Simulation summary

Al5P3As2 (Cm), (010) surface, 3.9 Å film by HISS -> computed energy band gap 3.2 eV
rhombohedral Rb3BiF6 (R3), neutral vacancy on the Rb sublattice (site 3 of 3), pure-element reservoirs, 30-atom supercell by PET-OMat-S (machine-learned potential) -> formation enthalpy 4.3 eV
Mg5Ag4Cu (P4/mmm), (110) surface, 9.1 Å film by HSE (remark: doubtful: it includes the strain energy of another functional's geometry) -> surface energy σ 0.9 J/m²
orthorhombic La2Rh4GaAs3 (C222) by r²SCAN -> electronic density of states near the Fermi level (within about 0.4 eV) 0.626 states/eV per atom
Mg2YAg (F-43m), (110) surface, 7.4 Å film by r²SCAN -> surface energy σ 1.0 J/m²
GdNbO4 (C2/c), Ru substituting for Nb, 1 in 4 by r²SCAN -> maximum local spin moment 6.935 μB
(100) orthorhombic Mg3SSe2 surface (Immm), 3.8 Å thick by LDA -> ionization potential 5.7 eV
Ir2CoZn, film with its surfaces parallel to the (110) planes, t ≈ 8 Å, outermost Co atoms replaced with Ru by r²SCAN (remark: doubtful) -> work function 5.1 eV
tetragonal HfTi2Zn3 (P4/mmm), neutral vacancy on the Zn sublattice (next to 8 Ti and 6 Zn), calculated in a cell of 24 atoms by GAM -> computed energy separation between the highest filled and lowest empty states 0.000 eV
(100) tetragonal Ir5Rh4 surface (I4/mmm), 16.1 Å thick by HISS (remark: doubtful: it includes the strain energy of another functional's geometry) -> surface energy σ 3.0 J/m²
Ca3Al2Si2 (Immm), (100) surface, 10.2 Å film by LDA -> work function 4.0 eV
(100) monoclinic Zr8N3O2 surface (C2/m), 15.6 Å thick by HSE -> computed energy band gap 0.0 eV